Calculated properties

- AuBiO$_2$, thin film exposing the (001) face, around 12 Å in thickness, indices relative to the ordered structure's axes: HSE06 hybrid DFT calculated energy gap 2.3 eV